r2SCAN meta-GGA predicts that Pb replacing Hf at the I2 fault, (0001) plane, in Hf (space group P63/mmc) has a dNN(Pb), site closest to fault plane of 3.173 Å, a nearest-neighbor distance of Pb far from the fault of 3.156 Å and a V_rel (far from the fault) of 0.6 Å^3.